Computed values

When NaBa2Fe3O7 in P-421m is calculated with r²SCAN+U, the density is 4.80 g/cm³ and the energy above competing phases is 40 meV/atom. When AlTa$_{3}$N$_{6}$ in R$\bar{3}$ is calculated with r²SCAN+rVV10, the density is 9.93 g/cm³, the energy above competing phases is 37 meV/atom and the cohesive energy is 7.10 eV/atom.